HSE run on Ra5Ag10HfGe4S20 [I222] finished: calculated band gap = 1.72 eV
r²SCAN run on monoclinic La2SiO5 finished: density = 5.47 g/cm³, energy above competing phases = -35 meV/atom, cohesive energy = 6.93 eV/atom